Computed values

Pb2CaNAs (space group P4/mmm, tetragonal) by DFT-HSE06 (remark: doubtful: it includes the strain energy of another functional's geometry) -> enthalpy of formation -0.02 eV per atom